Computed values

Zr4Si5Ge3 (Cm) was studied in hybrid DFT (HSE06), where its formation energy per atom equals -0.68 eV per atom.
Within DFT (r2SCAN), GeIrSi (Pnma, no. 62) is found to have a formation energy per atom of -0.26 eV per atom.